DFT results

1. InGaAlAs3 (space group Pmm2): PBEsol+D3(BJ) (remark: doubtful: it includes the strain energy of another functional's geometry) E_form -0.23 eV atom⁻¹
2. AlMoB₄ (space group P6/mmm): MS-PBEl E_form -0.16 eV atom⁻¹
3. ordered WNbGe₀.₅Si₃.₅ (space group P4mm): r²SCAN E_form -0.32 eV atom⁻¹
4. Nb₃B₂ (space group P4/mbm): r²SCAN E_form -0.71 eV atom⁻¹
5. Y₄S₃O₄ (space group Amm2): HSE (remark: doubtful: it includes the strain energy of another functional's geometry) E_form -3.06 eV atom⁻¹
6. ScSrBa₂ (space group Pmmm): GGA-PBEsol E_form 0.29 eV atom⁻¹
7. HgNa₂SiSe₄ (space group I4̄2m): DFT-LDA E_form -0.62 eV atom⁻¹
8. ordered Rb₀.₅Na₀.₅ZnP (space group P4mm): PET-OMat-S (machine-learned potential) E_form -0.39 eV atom⁻¹